- F-terminated α-Al2O3(0001) (15.3 F/nm²), ligand transfer F* + SiFCl3 → Cl* + SiF2Cl2, which hands Cl to a top Al atom (originally bonded to 3 O and 3 F), in-plane supercell area: 1.37 nm2: r2SCAN+rVV10 (remark: not checked against measurements; a surface atom is also pulled from its site) energy of reaction from the isolated reactants to the adsorbed products, without desorption 1.85 eV
- added Bi atom in a-W50Si20N30, largest-void insertion with ionic relaxation, mean of the per-site values: PBEsol on r2SCAN geometries (remark: not checked against measurements; a learned potential made the glass) solution energy relative to bulk Bi 1.73 eV
- aminated (001) surface of monoclinic HfO2 with 3.8 bridging NH2 and 3.8 bridging OH groups per nm², F atom (in F5Mo; bonded to Mo; F-Mo 1.87 Å) of reacted MoF6 (split into F5Mo (on O) and F (on Hf)), adsorption density 0.95 nm⁻²: HSE06 ΔSCF on r2SCAN+rVV10 geometries (remark: its lab check passed, but had no case like this; the surface is metastable, as it has a lower form; other products may be lower; less sure, as electrons probably drifted into a level that the hole pulls down) F 1s BE (vs. E_vac of the adsorbate-free surface, one-point calibration to experiment) 688.72 eV
- SiO2(101) surface (α-cristobalite) bearing 4.9 OH/nm² as single silanols, reaction O-VOCl2* + H → O-VOCl* + HCl (ligand's removal by a hydrogen atom; following O-H* + VOCl3 → O-VOCl2* + HCl; the grafted V is bonded to one O of the surface), 1.63 nm² simulation cell: r2SCAN+rVV10 difference in zero-point energy between the transition state and the adsorbed state -0.01 eV, difference in zero-point energy between the transition state and the separated reactants 0.01 eV, zero-point energy correction to the adsorption energy before reaction 0.02 eV, ZPE contribution to the overall reaction energy, with reactants and products both at infinite separation 0.14 eV
- substrate-free HfO2 film 6 cation layers thick, cut parallel to the (111) plane of the monoclinic P21/c crystal, clean film with 2 La on the Hf sublattice and 1 O vacancy per cell (A = 49 Å²), La in the center layers: one-shot HSE06 on r2SCAN+rVV10 orbitals and geometries (remark: not checked against measurements) La dopant formation energy with hexagonal La2O3 as source and monoclinic HfO2 as sink 0.877 eV per La
- F-modified AlN(0001) surface (3 F per 4 top Al) after exchanging 4.0 N per nm² for 3 F each, reaction N(surface) + 3 HF(g) → 3 F(surface) + NH3(g), in-plane supercell area: 1.00 nm2: (RPA+rSE)@PBEsol//r2SCAN+rVV10 (remark: not checked against measurements; a rebuilt layer, which a real surface needn't reach; the polar slab has an unscreened field) avg. reaction energy, zero to current coverage -4.53 eV
- bare W(110) substrate, ordered monolayer of the carboxylic acid C11H5F17O2 (R-COOH → RCOO* + ½ H2, R = 1H,1H,2H,2H-perfluorodecyl), packing density 2.36 molecules/nm², 1 per supercell: r2SCAN+rVV10 on rev-vdW-DF2 geometries (remark: this kind of calculation missed its lab check; such changes were mostly too negative; a carboxylate has bent over, and binds through its carbon too) work function change upon coating -0.20 eV
- originally bare β-Si3N4(10-10) where 2 N were replaced by 3 O at 3.0 per nm², recoil ejection of SiO from the surface, SiO (bridging ligands included) given a 13.9 eV kick normal to and out of the surface, 2 Si-N, 1 Si-O and 1 O-Si bonds to the surface, Si lying 0.88 Å below the top atom, 1.32 nm² lateral cell, 0 K, one MD run: r2SCAN molecular dynamics PE gain (t = 118.66 fs) 10.67 eV
- (Zn, Si) co-doped layered hexagonal Al0.67Sc0.33N with 8.33% Zn and 8.33% Si on the cation sites, layers held flat, fully relaxed, single Al24Sc16Si4Zn4N48 SQS: HSE06 on r2SCAN+rVV10 geometries (remark: not checked against measurements) relative energy with respect to the wurtzite phase 113.3 meV per formula unit
- HCO adsorbed on Mo(110) with a precoverage of 4.5 N(CH3)2 nm⁻², periodic surface cell of 1.12 square nanometres: RPBE//rev-vdW-DF2 (remark: the same calculation in rev-vdW-DF2 missed its lab check on clean surfaces) energy of formation from CH4(g), H2O(g) and H2(g) 1.74 eV, adsorption energy relative to that on the clean surface (positive = destabilized) 0.78 eV
- Cu (copper) (Fm-3m, no. 225), ordered substitutional alloy with Sc occupying 1/16 of the Cu sites, neutral Cu15Sc cell, space group Im-3m: r2SCAN meta-GGA (remark: good to about 1 Å³) solute-induced change in volume ΔV per atom of scandium, referenced to the pure matrix 9.5 Å^3
- NbF5(thf) → NbF5 + thf in the gas phase, thf: tetrahydrofuran: B2GP-PLYP-D3(BJ)//ωB97X-D3(BJ) (remark: not checked against measurements) 0 K bond dissociation energy 1.25 eV